Calculated properties

GGA-PBEsol gives ScAlP₂ in #156 (remark: without LO-TO splitting) a top optical phonon of 387 cm⁻¹. PBE+D3(BJ) gives Ca₂H₂ClBr in #99 (-3% (001) biaxial strain) (remark: without LO-TO splitting) a top optical phonon of 1073 cm⁻¹. LDA gives KRbSn2O3 in R-3m (+1.6% biaxial strain in the (0001) plane, other dimensions held) (remark: without LO-TO splitting) a top optical phonon of 693 cm⁻¹. GFN1-xTB (tight binding) predicts that Ge5Si in P3m1 (+2.25% biaxial strain in the (11-20) plane, other dimensions held) (remark: without LO-TO splitting) has a top optical phonon of 289 cm⁻¹.